Formula & Space group & expt. & Theory & ΔHf [eV per atom] \\
\hline
Ba2CaGa2As4 & C2/m & - & r2SCAN+rVV10 & -1.1 \\
Y3O3S & #148 & - & r²SCAN & -3.4 \\
Ag3SbF12 & #2 & - & r²SCAN & -1.7 \\
Ag6RhF12 & #148 & - & r²SCAN & -1.4 \\
NaCl-type HgTe & - & HgTe (cubic, F-43m): formation enthalpy = -32.2 kJ/mol (298 K) & r2SCAN+rVV10 & -0.1 \\
pyrochlore Sm2Zr2O7 & - & formation enthalpy = -4130 kJ/mol (298 K) & r²SCAN & -3.8 \\
Cu2InBS4 & #82 & - & r²SCAN & -0.5 \\
InTeSe3 & #11 & - & r2SCAN+rVV10 & -0.3 \\
MgInGaF6 & #149 & - & r²SCAN & -3.0 \\
Mn(SO2)2(AsF6)2 & #43 & - & r2SCAN+U & -2.1 \\
orthorhombic SiP & - & formation enthalpy = -61.9 kJ/mol (298 K) & r2SCAN+rVV10 & -0.2 \\
La2MgO2Se2 & #115 & - & r²SCAN & -2.9 \\
cryolite-type Na3GaF6 & - & - & r²SCAN & -3.0 \\
monoclinic AlNbO4 & - & - & r²SCAN & -3.0 \\
Pb3Ga3SbSi2O14 & #150 & - & r²SCAN & -2.1 \\
Ruddlesden-Popper Sr2ZrO4 & I4/mmm & - & r²SCAN & -3.4 \\
BiI3-type FeCl3 & - & formation enthalpy = -95.46 kcal/mol (BiI3 type, 298 K) & r2SCAN+U+rVV10 & -1.1 \\
Na3AuO2 & P42/mnm & - & r²SCAN & -1.2 \\
chromium jarosite (KCr3(SO4)2(OH)6) & - & - & r2SCAN+U & -1.8 \\
La6WO12 & #148 & La6WO12 (phase not stated): formation enthalpy = -6412 kJ/mol & r²SCAN & -3.5 \\
BiAlF6 & #148 & - & r²SCAN & -3.2 \\
Na3VO4·3H2O & #146 & - & r²SCAN & -1.7 \\
Mg3HgO4 & #65 & - & r²SCAN & -2.2 \\
BiCuO2 & #12 & - & r²SCAN & -0.9 \\